Calculated properties

| compound | symmetry | method | lattice parameter a [Å] | unit-cell parameter c [Å] | ρ_calc [g/cm³] | average nearest-neighbour interatomic distance [Å] | smallest interatomic separation [Å] |
|---|---|---|---|---|---|---|---|
| CeKSe4 | #125 | DFT-PBEsol | 6.255 | 8.293 | 5.068 | 2.701 | 2.453 |